Simulation summary

MnPd4Bi intermetallic [No. 12] by r2SCAN => states at the Fermi level per eV per atom of its element (Mn 3d) 0.22, states at the Fermi level per eV per atom of its element (Pd 4d) 0.35, states at the Fermi level per eV per atom of its element (Bi 6s) 0.081, states at the Fermi level per eV per atom of its element (Bi 6p) 0.60
CrPd3Au4 intermetallic [No. 71] by r2SCAN => states at the Fermi level per eV per atom of its element (Cr 3d) 1.05, states at the Fermi level per eV per atom of its element (Pd 4d) 0.35, states at the Fermi level per eV per atom of its element (Au 5d) 0.10
Pd3Bi2 intermetallic [No. 72] by r2SCAN => states at the Fermi level per eV per atom of its element (Pd 4d) 0.20, states at the Fermi level per eV per atom of its element (Bi 6s) 0.035, states at the Fermi level per eV per atom of its element (Bi 6p) 0.44
CuNiRhO4 [Imma] by r2SCAN+U => states at the Fermi level per eV per atom of its element (Cu 3d) 0.35, states at the Fermi level per eV per atom of its element (Ni 3d) 0.098, states at the Fermi level per eV per atom of its element (Rh 4d) 0.78, states at the Fermi level per eV per atom of its element (O 2p) 0.21
Y2Co5Ni5 [Pmmm] by r2SCAN => states at the Fermi level per eV per atom of its element (Y 4d) 0.35, states at the Fermi level per eV per atom of its element (Co 3d) 0.82, states at the Fermi level per eV per atom of its element (Ni 3d) 0.45
NdAu2Al2 intermetallic [No. 129] by r2SCAN => states at the Fermi level per eV per atom of its element (Nd 5d) 0.98, states at the Fermi level per eV per atom of its element (Au 5d) 0.10, states at the Fermi level per eV per atom of its element (Al 3p) 0.40
NbVCo intermetallic [No. 38] by r2SCAN => states at the Fermi level per eV per atom of its element (Nb 4d) 0.77, states at the Fermi level per eV per atom of its element (V 3d) 0.89, states at the Fermi level per eV per atom of its element (Co 3d) 0.71
Ce5Cm3N8 [No. 166] by r2SCAN => states at the Fermi level per eV per atom of its element (Ce 5d) 0.23, states at the Fermi level per eV per atom of its element (Ce 4f) 1.89, states at the Fermi level per eV per atom of its element (Cm 6d) 0.24, states at the Fermi level per eV per atom of its element (Cm 5f) 0.060, states at the Fermi level per eV per atom of its element (N 2p) 0.034
LaZr2Co9 intermetallic [No. 166] by r2SCAN => states at the Fermi level per eV per atom of its element (La 5d) 0.46, states at the Fermi level per eV per atom of its element (La 4f) 0.095, states at the Fermi level per eV per atom of its element (Zr 4d) 0.72, states at the Fermi level per eV per atom of its element (Co 3d) 0.89
Sc3ZrTi2N6 (scandium zirconium titanium nitride) [No. 12] by r2SCAN => states at the Fermi level per eV per atom of its element (Sc 3d) 0.26, states at the Fermi level per eV per atom of its element (Zr 4d) 0.41, states at the Fermi level per eV per atom of its element (Ti 3d) 0.97, states at the Fermi level per eV per atom of its element (N 2p) 0.094
La2Rh4InSb3 (lanthanum rhodium indium antimonide) [No. 115] by r2SCAN => states at the Fermi level per eV per atom of its element (La 5d) 0.68, states at the Fermi level per eV per atom of its element (La 4f) 0.079, states at the Fermi level per eV per atom of its element (Rh 4d) 0.54, states at the Fermi level per eV per atom of its element (In 5s) 0.049, states at the Fermi level per eV per atom of its element (In 5p) 0.49, states at the Fermi level per eV per atom of its element (Sb 5s) 0.019
RhGe2 (rhodium germanide) [No. 140] by r2SCAN => states at the Fermi level per eV per atom of its element (Rh 4d) 0.42, states at the Fermi level per eV per atom of its element (Ge 4s) 0.064, states at the Fermi level per eV per atom of its element (Ge 4p) 0.24
ZrZnAl intermetallic [No. 74] by r2SCAN => states at the Fermi level per eV per atom of its element (Zr 4d) 0.99, states at the Fermi level per eV per atom of its element (Zn 3d) 0.016, states at the Fermi level per eV per atom of its element (Al 3p) 0.20
LaGaSn [Cc] by r2SCAN => states at the Fermi level per eV per atom of its element (La 5d) 0.089, states at the Fermi level per eV per atom of its element (La 4f) 0.021, states at the Fermi level per eV per atom of its element (Ga 4s) 0.004, states at the Fermi level per eV per atom of its element (Ga 4p) 0.040, states at the Fermi level per eV per atom of its element (Sn 5s) 0.004, states at the Fermi level per eV per atom of its element (Sn 5p) 0.027
KPu4Cl12 (potassium plutonium chloride) [No. 204] by r2SCAN+U => states at the Fermi level per eV per atom of its element (Pu 6d) 0.026, states at the Fermi level per eV per atom of its element (Pu 5f) 2.38, states at the Fermi level per eV per atom of its element (Cl 3p) 0.021
CaMg3Ni8 intermetallic [No. 160] by r2SCAN => states at the Fermi level per eV per atom of its element (Ca 3d) 0.29, states at the Fermi level per eV per atom of its element (Ni 3d) 0.89